Formula & Space group & Case & Theory & Result \\
\hline
Zn$_{6}$CaO$_{7}$ & Imm2, #44 & - & PBE & density 4.952 g/cm³; mean distance to the nearest neighbour 2.017 Å; lattice constant a 3.350 Å; lattice constant b 23.60 Å; lattice constant c 4.618 Å; mean distance from the Ca site to its 4 nearest neighbours 2.227 Å \\
SnMnN$_{2}$ & P3m1, #156 & (0001) biaxial strain, ε$_{∥}$ = +1.5%, ε$_{⊥}$ = 0 & LDA & density of states within about 0.2 eV of the Fermi level 0.487 states/eV per atom; spin polarisation near the Fermi level -17.82 %; largest spin moment on one atom 2.269 μB \\